Relaxed structures from a DFT study of a free-standing (-111) film of 5 cation layers cut from monoclinic (P21/c) HfO2; with 3 HCl taken up on each face per 44 Å² cell

They can include metastable forms, forms that only their symmetry keeps from distorting, and reference structures, such as a clean host or a free molecule. Many lattices were held, and may come from another functional. Learned potentials proposed many of the starting structures, and made any amorphous part.

A film (6 Cl, 6 H, 20 Hf and 40 O atoms), relaxed in r2SCAN+rVV10:
72
Lattice="6.6928 0 0 3.2212 6.5086 0 0 0 32.3" pbc="T T F"
Cl 4.298 4.879 7.015
Cl 5.106 1.27 7.25
H 1.723 0.239 7.357
H 3.051 1.151 7.46
O 2.164 0.97 7.86
H 5.663 3.519 8.099
Cl 8.158 4.276 8.095
O 5.577 3.517 9.076
O 0.18 0.082 9.481
Hf 3.629 4.488 9.454
Hf 5.355 1.432 9.734
O 3.381 2.459 9.734
Hf 2.065 0.904 10.007
O 7.191 6.47 10.001
Hf 7.031 4.466 10.32
O 7.307 2.328 10.571
O 5.116 5.283 10.776
O 8.966 4.608 11.048
O 5.139 1.841 11.771
O 2.328 1.082 12.149
O 6.833 4.201 12.411
Hf 7.049 1.995 12.674
O 3.399 6.485 12.855
Hf 5.32 5.602 12.958
Hf 8.807 4.921 13.091
O 4.032 4.031 13.196
Hf 3.85 2.004 13.349
O 7.305 6.341 13.677
O 1.877 2.916 13.871
O 5.766 2.148 14.254
O 5.136 5.979 14.94
O 9.043 5.195 15.289
O 3.61 1.781 15.502
Hf 7.076 6.105 15.813
O 6.874 4.08 15.963
Hf 2.116 3.189 16.06
O 0.818 1.629 16.348
Hf 5.579 2.515 16.252
Hf 3.835 6.119 16.519
O 4.09 3.931 16.818
O 5.341 0.515 17.039
O 5.778 6.241 17.394
O 1.925 3.556 18.056
O 5.826 2.776 18.446
O 3.609 5.896 18.652
Hf 3.85 3.702 18.95
O 3.659 1.68 19.151
Hf 5.578 0.794 19.265
Hf 2.37 0.1 19.379
O 7.515 5.733 19.465
Hf 7.331 3.719 19.637
O 0.878 1.517 19.966
O 5.349 4.61 20.16
O 2.563 3.9 20.514
O 5.395 1.126 21.302
O 2.65 0.287 21.56
O 7.087 3.505 21.749
Hf 0.682 1.238 22.045
Hf 5.607 4.834 22.337
O 3.704 5.757 22.328
Hf 2.378 4.161 22.539
O 4.323 3.314 22.588
Hf 4.005 1.336 22.88
O 2.169 2.208 22.998
O 7.541 5.646 23.126
H 7.73 5.573 24.093
Cl 6.225 1.556 24.223
O 5.415 4.87 24.487
H 4.515 4.644 24.842
H 5.74 5.674 24.979
Cl 2.538 4.404 25.081
Cl 3.36 0.911 25.285

A film (6 Cl, 6 H, 20 Hf and 40 O atoms), relaxed in r2SCAN+rVV10:
72
Lattice="6.6928 0 0 3.2212 6.5086 0 0 0 32.3" pbc="T T F"
Cl 4.297 4.878 7.003
Cl 5.103 1.269 7.237
H 1.72 0.24 7.343
H 3.047 1.152 7.445
O 2.16 0.972 7.845
H 5.661 3.516 8.086
Cl 8.156 4.275 8.081
O 5.575 3.515 9.063
Hf 3.627 4.487 9.44
O 0.178 0.081 9.467
Hf 5.353 1.431 9.722
O 3.379 2.458 9.721
Hf 2.063 0.904 9.993
O 7.188 6.469 9.986
Hf 7.03 4.464 10.307
O 7.304 2.326 10.559
O 5.114 5.281 10.761
O 8.964 4.608 11.035
O 5.137 1.837 11.759
O 2.326 1.08 12.136
O 6.831 4.199 12.398
Hf 7.046 1.993 12.663
O 3.397 6.483 12.845
Hf 5.318 5.6 12.942
Hf 8.805 4.917 13.079
O 4.029 4.028 13.178
Hf 3.848 2.003 13.338
O 7.302 6.339 13.663
O 1.875 2.913 13.862
O 5.763 2.149 14.244
O 5.134 5.972 14.925
O 9.039 5.191 15.276
O 3.607 1.778 15.49
Hf 7.073 6.103 15.796
O 6.873 4.078 15.955
Hf 2.113 3.185 16.056
Hf 5.574 2.519 16.244
O 0.814 1.626 16.345
Hf 3.835 6.11 16.504
O 4.08 3.926 16.81
O 5.34 0.513 17.024
O 5.774 6.24 17.375
O 1.924 3.555 18.056
O 5.812 2.791 18.438
O 3.606 5.874 18.637
Hf 3.839 3.701 18.962
O 3.657 1.676 19.121
Hf 5.574 0.787 19.221
Hf 2.369 0.104 19.358
O 7.511 5.73 19.456
Hf 7.333 3.711 19.637
O 0.855 1.506 19.902
O 5.36 4.624 20.164
O 2.549 3.867 20.541
O 5.415 1.097 21.265
O 2.572 0.423 21.538
O 7.075 3.379 21.741
Hf 0.656 1.241 21.993
Hf 5.623 4.801 22.307
O 3.719 5.744 22.314
O 4.307 3.247 22.579
Hf 2.333 4.274 22.578
O 7.508 5.624 22.833
Hf 4.059 1.218 22.86
O 2.111 2.189 23.237
Cl 6.223 1.431 24.219
H 2.025 2.188 24.214
O 5.526 4.734 24.454
H 4.639 4.554 24.855
H 5.966 5.465 24.957
Cl 2.582 4.436 25.062
Cl 3.39 0.827 25.297
